First-principles data

According to r2SCAN, Cu2ZnMnS4 (I-42m) has a Cu 3d electron count per atom (filled states) of 9.6, an occupied Cu 3d band centre relative to EF of -2.36 eV, a Zn 3d electron count per atom (filled states) of 10, an occupied Zn 3d band centre relative to EF of -6.75 eV, a Mn 3d electron count per atom (filled states) of 5.3 and an occupied Mn 3d band centre relative to EF of -2.85 eV.
At the r2SCAN+rVV10 level, C2H3ClOS (Pnma) shows a C 2p electron count per atom (filled states) of 2.6, an occupied C 2p band center relative to the valence band maximum of -4.84 eV, a H 1s electron count per atom (filled states) of 0.7, an occupied H 1s band center relative to the valence band maximum of -5.55 eV, an O 2p electron count per atom (filled states) of 4.5 and an occupied O 2p band center relative to the valence band maximum of -3.86 eV.
At the r2SCAN level, the barium yttrium palladium arsenide BaYPd2As2 (P-3m1) shows a Ba 5p electron count per atom (filled states) of 6.0, an occupied Ba 5p band centre relative to EF of -13.38 eV, an Y 4d electron count per atom (filled states) of 1.9, a Pd 4d electron count per atom (filled states) of 9.4, an occupied Pd 4d band centre relative to EF of -2.94 eV and an As 4s electron count per atom (filled states) of 1.6.
At the r2SCAN level, the lithium calcium thallium nitride Li2Ca7TlN2 (Cmmm) shows a Tl 6s electron count per atom (filled states) of 1.7, an occupied Tl 6s band centre relative to EF of -6.51 eV, a Tl 6p electron count per atom (filled states) of 3.6, an occupied Tl 6p band centre relative to EF of -0.85 eV, a N 2p electron count per atom (filled states) of 4.9 and an occupied N 2p band centre relative to EF of -2.24 eV.
At the r2SCAN level, Pb5V3O12F (P63/m) shows a Pb 6s electron count per atom (filled states) of 1.9, an occupied Pb 6s band center relative to the valence band maximum of -5.22 eV, a Pb 6p electron count per atom (filled states) of 0.8, an occupied Pb 6p band center relative to the valence band maximum of -3.32 eV, a V 3d electron count per atom (filled states) of 3.0 and an occupied V 3d band center relative to the valence band maximum of -3.33 eV.
At the r2SCAN level, intermetallic HfNb2Zn (P4/mmm) shows a Hf 5d electron count per atom (filled states) of 3.2, an occupied Hf 5d band centre relative to EF of -1.79 eV, a Nb 4d electron count per atom (filled states) of 4.5, an occupied Nb 4d band centre relative to EF of -1.70 eV, a Zn 3d electron count per atom (filled states) of 9.9 and an occupied Zn 3d band centre relative to EF of -7.07 eV.
According to r2SCAN+rVV10, the cesium zinc indium chloride CsZn2InCl6 (C2/c) has an In 5p electron count per atom (filled states) of 0.9, a Cl 3p electron count per atom (filled states) of 5.6 and an occupied Cl 3p band center relative to the valence band maximum of -3.00 eV.
According to r2SCAN, V4GaC2S (P-6m2) has a V 3d electron count per atom (filled states) of 3.9, an occupied V 3d band centre relative to EF of -2.96 eV, a Ga 4s electron count per atom (filled states) of 1.2, an occupied Ga 4s band centre relative to EF of -6.51 eV, a Ga 4p electron count per atom (filled states) of 2.3 and an occupied Ga 4p band centre relative to EF of -3.30 eV.
At the r2SCAN level, Y3ScSn2 (Ibam) shows an Y 4d electron count per atom (filled states) of 2.0, an occupied Y 4d band centre relative to EF of -1.50 eV, a Sc 3d electron count per atom (filled states) of 1.8, an occupied Sc 3d band centre relative to EF of -1.07 eV, a Sn 5s electron count per atom (filled states) of 1.4 and an occupied Sn 5s band centre relative to EF of -7.43 eV.
According to r2SCAN, Ca6Pt5 (Immm) has a Pt 5d electron count per atom (filled states) of 9.5 and an occupied Pt 5d band centre relative to EF of -2.71 eV.
According to r2SCAN+rVV10, potassium hexachlorotellurate (P21/c) has a K 3p electron count per atom (filled states) of 6.0, an occupied K 3p band center relative to the valence band maximum of -12.09 eV, a Te 5s electron count per atom (filled states) of 2.0, an occupied Te 5s band center relative to the valence band maximum of -10.48 eV, a Te 5p electron count per atom (filled states) of 2.6 and a Cl 3p electron count per atom (filled states) of 5.5.
According to r2SCAN+rVV10, Ni2FeSe3 (P21/m) has a Ni 3d electron count per atom (filled states) of 8.8, an occupied Ni 3d band centre relative to EF of -2.24 eV, a Fe 3d electron count per atom (filled states) of 6.5, an occupied Fe 3d band centre relative to EF of -3.60 eV, a Se 4p electron count per atom (filled states) of 4.5 and an occupied Se 4p band centre relative to EF of -3.97 eV.
At the r2SCAN level, UPH (P-6m2) shows a U 6d electron count per atom (filled states) of 2.6, a U 5f electron count per atom (filled states) of 2.8, an occupied U 5f band centre relative to EF of -1.02 eV, a P 3p electron count per atom (filled states) of 3.5, an occupied P 3p band centre relative to EF of -2.32 eV and a H 1s electron count per atom (filled states) of 1.0.
At the r2SCAN level, the barium silver fluoride BaAgF5 (P-1) shows an Ag 4d electron count per atom (filled states) of 8.9, an occupied Ag 4d band center relative to the valence band maximum of -3.42 eV, a Ba 5p electron count per atom (filled states) of 5.9, an occupied Ba 5p band center relative to the valence band maximum of -9.22 eV, a F 2p electron count per atom (filled states) of 5.6 and an occupied F 2p band center relative to the valence band maximum of -2.27 eV.
At the r2SCAN level, intermetallic YMg3Au4 (P4/mmm) shows an Y 4d electron count per atom (filled states) of 2.5, an occupied Y 4d band centre relative to EF of -2.91 eV, an Au 5d electron count per atom (filled states) of 9.7 and an occupied Au 5d band centre relative to EF of -5.02 eV.
At the r2SCAN level, the sodium cerium copper selenide Na2CeCu2Se4 (C2/m) shows a Ce 5d electron count per atom (filled states) of 2.2, a Ce 4f electron count per atom (filled states) of 1.1, an occupied Ce 4f band center relative to the valence band maximum of -1.21 eV, a Cu 3d electron count per atom (filled states) of 9.7, an occupied Cu 3d band center relative to the valence band maximum of -2.19 eV and a Se 4p electron count per atom (filled states) of 4.8.